SevenNet-l3i5 (machine-learned potential) run on Ba3NiN2O in P4/mmm finished: average volume per atom = 22.2 A^3/atom
RPA@r2SCAN run on Ta-Pt compound TaPt3 in I4/mmm (remark: doubtful: it includes the strain energy of another functional's geometry) finished: E_f = -0.72 eV/atom
SevenNet-l3i5 (machine-learned potential) run on TiIn7 in Fm-3m finished: average volume per atom = 24.3 A^3/atom
PBEsol run on Mn-Ru-Sn compound Mn2RuSn in F-43m, uudd state finished: highest spin moment of any atom = 2.827 Bohr magnetons
r2SCAN run on CaHfN2 in R-3m, P2/m order finished: average volume per atom = 13.0 A^3/atom
r2SCAN run on Na2Ba2UO2S4 in P-1, under biaxial strain of +4.5% in the (001) plane, other dimensions fixed finished: lowest optical phonon frequency at Γ (imaginary shown as negative) = 71.09 1/cm, direction-averaged optical dielectric constant = 4.446, orientationally averaged refractive index in the long-wavelength limit = 2.109
PBEsol run on Al4NAs3 in Amm2, under 4 GPa pressure finished: density of electronic states g(E) within roughly 0.2 eV on either side of the Fermi level = 0.132 states/eV per atom
MACE-MPA-0 (machine-learned potential) run on Ti3Si5C8 in P3m1, +1% biaxial strain parallel to (11-20) finished: average volume per atom = 11.6 A^3/atom